First-principles data

Ca<sub>3</sub>N<sub>2</sub> (calcium nitride) (C2/m), (1 0 0) surface plane, thickness t = 12.1 Å / GGA-PBEsol / computed bandgap energy 0.54 eV [measured: bulk Ca3N2 (α, anti-bixbyite, Ia-3): band gap 1.55 eV]
intermetallic BaCa<sub>4</sub>Pd<sub>5</sub> (P4/mmm), Au atom occupying a Pd lattice site (13-fold site), 1 out of 20 / GGA-PBEsol / substitutional energy -0.51 eV
intermetallic SrCa<sub>2</sub>Zn<sub>2</sub>Ga<sub>2</sub> (R-3m), neutral interstitial Ga, 28-atom supercell, referenced to the pure elements / GGA-PBEsol / defect formation energy -0.35 eV
W<sub>2</sub>AlInO<sub>8</sub> (tungsten aluminum indium oxide) (Pmmm) / r²SCAN / mean density of states in a window of roughly ±0.4 eV centred on E<sub>F</sub> 0.273 states/eV per atom
intermetallic V<sub>3</sub>Au<sub>2</sub>(1 1 0) (I4/mmm), thickness t = 8.6 Å / GGA-PBEsol / surface energy per unit area 1.94 J m⁻²
intermetallic Zr<sub>3</sub>VNi<sub>8</sub>Ga<sub>4</sub> (Pm-3m) / GGA-PBEsol / computed bandgap energy 0.00 eV
RbBS<sub>3</sub>(0 0 1) (P2<sub>1</sub>/c), thickness t = 11.2 Å / r²SCAN+D3(BJ) / EA 2.62 eV
Ca<sub>4</sub>LaY<sub>3</sub>Te<sub>8</sub> (calcium lanthanum yttrium telluride) (R-3m), Br atom occupying a Te lattice site (next to 3 Ca, 1 La and 2 Y), 1 out of 16 / r²SCAN+SOC (remark: doubtful: it includes the strain energy of another functional's geometry) / substitutional energy 0.70 eV
Na<sub>2</sub>Li<sub>2</sub>PbSb<sub>2</sub> (sodium lithium lead antimonide), (10-11) slab, thickness t ≈ 8 Å (ordered-cell indices), In substitution at the outermost Li sites / HSEsol / EA 3.62 eV
NaMoTl<sub>2</sub>F<sub>6</sub> (sodium molybdenum thallium fluoride) (Fm-3m), Ge atom occupying a Tl lattice site, 1 out of 8 / r²SCAN (remark: doubtful: the moment doesn't fit the electron count, so bands are partly filled on this k-mesh) / total spin magnetic moment of the cell 12.11 Bohr magnetons / largest on-site spin moment 2.556 Bohr magnetons
Zr2GaSb3 (P-4m2), Sn substituting for Ga, 1 in 4 / GGA-PBEsol / mean density of states in a window of roughly ±0.4 eV centred on E<sub>F</sub> 0.361 states/eV per atom
InGaZnO4 (R3m), (11-20) surface, 8.3 Å film / GGA-PBEsol / surface energy per unit area 1.12 J m⁻²